Q: What does DFT-r2SCAN give for the (103) surface of WTc2O7 (I-4m2)?
A: The surface energy per unit area is 0.89 J m⁻².

Q: What does DFT-r2SCAN give for a (001)-oriented As4 Ba2 Fe3 Ir1 surface (P4/nmm)?
A: The surface energy per unit area is 0.63 J m⁻².

Q: What does DFT-PBEsol give for a (02-21)-oriented Bi1 Hf1 Ir1 Pt3 Sb3 Sc3 surface (R3m) (remark: may be polar)?
A: The surface energy per unit area is 1.53 J m⁻².

Task: estimate the DFT-r2SCAN result for a (110)-oriented Mn1 Zn2 surface (Fd-3m).
Answer: surface energy per unit area 1.36 J m⁻²

Q: What does DFT-r2SCAN give for the (100) surface of HgCoF6 (Fm-3m)?
A: The surface energy per unit area is 0.25 J m⁻².

Task: estimate the DFT-r2SCAN result for a (211)-oriented Ca1 Ga2 Ni4 surface (P4_2/mnm) (NSP calculation).
Answer: surface energy per unit area 1.43 J m⁻²

Q: What does r2SCAN+rVV10 give for a (01-18)-oriented Pb1 Sn1 Te2 surface (R-3m)?
A: The surface energy per unit area is 0.42 J m⁻².

Q: What does DFT-r2SCAN give for the (0001) surface of La2Pd17 (R-3m)?
A: The surface energy per unit area is 1.49 J m⁻².

Task: estimate the DFT-r2SCAN result for a (012)-oriented Ni1 Pd2 surface (Pnma).
Answer: surface energy per unit area 1.69 J m⁻²

Task: estimate the DFT-r2SCAN result for a (100)-oriented Ir3 Rh1 S8 Zn2 surface (P-43m) (remark: may be polar).
Answer: surface energy per unit area 1.16 J m⁻²

Task: estimate the DFT-r2SCAN result for the (131) surface of Mo3Ni2Si3 (Cmcm) (no spin).
Answer: surface energy per unit area 1.85 J m⁻²

Task: estimate the DFT-r2SCAN result for the (110) surface of Ca3YFe4Sn12 (Pm-3n).
Answer: surface energy per unit area 0.69 J m⁻²

Task: estimate the DFT-r2SCAN result for a (331)-oriented cubic pyrochlore Tm2Ge2O7 surface (remark: may be polar).
Answer: surface energy per unit area 1.69 J m⁻²

Task: estimate the DFT-r2SCAN result for the (010) surface of Li2AgVO4 (Pmn21).
Answer: surface energy per unit area 0.43 J m⁻²

Task: estimate the DFT-r2SCAN result for a (101)-oriented In1 Pd14 Te1 surface (P4/mmm).
Answer: surface energy per unit area 1.31 J m⁻²

Q: What does DFT-r2SCAN give for a (001)-oriented Ge1 Sc3 Se2 surface (Immm)?
A: The surface energy per unit area is 0.87 J m⁻².